Computed values

| formula | symmetry | functional | result |
|---|---|---|---|
| TlHf2C MAX phase | - | r2SCAN meta-GGA | minimum plasma frequency over all directions 1.86 eV; plasma frequency maximized over polarization directions 4.97 eV; plasma frequency along the a axis 4.97 eV; plasma frequency along the b axis 4.97 eV; plasma energy along the c direction 1.86 eV; r.m.s. velocity on the Fermi surface 7.31 10⁵ m/s |
| SbTeSe3 | P21/m | r2SCAN+rVV10 | minimum plasma frequency over all directions 1.43 eV; plasma frequency maximized over polarization directions 3.50 eV; plasma frequency along the a axis 1.46 eV; plasma frequency along the b axis 3.25 eV; plasma energy along the c direction 3.50 eV; r.m.s. velocity on the Fermi surface 5.09 10⁵ m/s |
| Hf5Sb4 | P63/mcm | r2SCAN meta-GGA | minimum plasma frequency over all directions 2.58 eV; plasma frequency maximized over polarization directions 4.27 eV; plasma frequency along the a axis 2.58 eV; plasma frequency along the b axis 2.58 eV; plasma energy along the c direction 4.27 eV; r.m.s. velocity on the Fermi surface 3.41 10⁵ m/s |
| mu-Fe7Ta6 | - | r2SCAN+rVV10 | minimum plasma frequency over all directions 1.31 eV; plasma frequency maximized over polarization directions 2.52 eV; plasma frequency along the a axis 2.52 eV; plasma frequency along the b axis 2.52 eV; plasma energy along the c direction 1.31 eV; r.m.s. velocity on the Fermi surface 1.81 10⁵ m/s |
| Cu3SiTe4 | I-42m | r2SCAN+rVV10 | minimum plasma frequency over all directions 3.13 eV; plasma frequency maximized over polarization directions 3.19 eV; plasma frequency along the a axis 3.19 eV; plasma frequency along the b axis 3.19 eV; plasma energy along the c direction 3.13 eV; r.m.s. velocity on the Fermi surface 4.42 10⁵ m/s |
| Y5Si3H | P63/mcm | r2SCAN meta-GGA | minimum plasma frequency over all directions 1.80 eV; plasma frequency maximized over polarization directions 2.71 eV; plasma frequency along the a axis 1.80 eV; plasma frequency along the b axis 1.80 eV; plasma energy along the c direction 2.71 eV; r.m.s. velocity on the Fermi surface 2.86 10⁵ m/s |
| Ti4N3 | R-3m | r2SCAN meta-GGA | minimum plasma frequency over all directions 3.29 eV; plasma frequency maximized over polarization directions 3.96 eV; plasma frequency along the a axis 3.29 eV; plasma frequency along the b axis 3.29 eV; plasma energy along the c direction 3.96 eV; r.m.s. velocity on the Fermi surface 3.27 10⁵ m/s |
| FeNb8 | Fmmm | r2SCAN+rVV10 | minimum plasma frequency over all directions 3.88 eV; plasma frequency maximized over polarization directions 4.22 eV; plasma frequency along the a axis 3.99 eV; plasma frequency along the b axis 4.22 eV; plasma energy along the c direction 3.88 eV; r.m.s. velocity on the Fermi surface 3.13 10⁵ m/s |
| AlNb4C2 | P63/mmc | r2SCAN meta-GGA | minimum plasma frequency over all directions 1.25 eV; plasma frequency maximized over polarization directions 4.26 eV; ρλ product 23.0 10⁻¹⁶ Ω m²; best-axis resistivity scaling figure of merit ρ_0 × λ 16.2 10⁻¹⁶ Ω m²; ρ_0λ along the worst transport axis 147.1 10⁻¹⁶ Ω m²; r.m.s. velocity on the Fermi surface 5.31 10⁵ m/s |
| Sr3Ru2O7 | I4/mmm | r2SCAN meta-GGA | minimum plasma frequency over all directions 0.25 eV; plasma frequency maximized over polarization directions 3.45 eV; plasma frequency along the a axis 3.45 eV; plasma frequency along the b axis 3.45 eV; plasma energy along the c direction 0.25 eV; r.m.s. velocity on the Fermi surface 5.08 10⁵ m/s |
| Al2Li3 | R-3m | r2SCAN meta-GGA | minimum plasma frequency over all directions 5.14 eV; plasma frequency maximized over polarization directions 5.47 eV; r.m.s. velocity on the Fermi surface 9.79 10⁵ m/s; ρλ product 16.8 10⁻¹⁶ Ω m²; best-axis resistivity scaling figure of merit ρ_0 × λ 16.0 10⁻¹⁶ Ω m²; ρ_0λ along the worst transport axis 18.9 10⁻¹⁶ Ω m² |
| Nb2LaRb2O7 | Cmcm | r2SCAN meta-GGA | minimum plasma frequency over all directions 0.05 eV; plasma frequency maximized over polarization directions 2.94 eV; plasma frequency along the a axis 0.05 eV; plasma frequency along the b axis 2.87 eV; plasma energy along the c direction 2.94 eV; r.m.s. velocity on the Fermi surface 5.66 10⁵ m/s |
| SnZrTe | P4/nmm | r2SCAN meta-GGA | minimum plasma frequency over all directions 0.81 eV; plasma frequency maximized over polarization directions 2.62 eV; plasma frequency along the a axis 2.62 eV; plasma frequency along the b axis 2.62 eV; plasma energy along the c direction 0.81 eV; r.m.s. velocity on the Fermi surface 4.73 10⁵ m/s |
| Cr2La3N6 | I4/mmm | r2SCAN meta-GGA | minimum plasma frequency over all directions 0.26 eV; plasma frequency maximized over polarization directions 3.27 eV; plasma frequency along the a axis 3.27 eV; plasma frequency along the b axis 3.27 eV; plasma energy along the c direction 0.26 eV; r.m.s. velocity on the Fermi surface 3.22 10⁵ m/s |
| GaPdNb6 | Pm-3 | r2SCAN meta-GGA | minimum plasma frequency over all directions 3.47 eV; plasma frequency maximized over polarization directions 3.47 eV; plasma frequency along the a axis 3.47 eV; plasma frequency along the b axis 3.47 eV; plasma energy along the c direction 3.47 eV; r.m.s. velocity on the Fermi surface 2.62 10⁵ m/s |
| Sr3Ge2N2 | P21/m | r2SCAN meta-GGA | minimum plasma frequency over all directions 0.49 eV; plasma frequency maximized over polarization directions 3.89 eV; plasma frequency along the a axis 0.52 eV; plasma frequency along the b axis 3.89 eV; plasma energy along the c direction 0.61 eV; r.m.s. velocity on the Fermi surface 5.43 10⁵ m/s |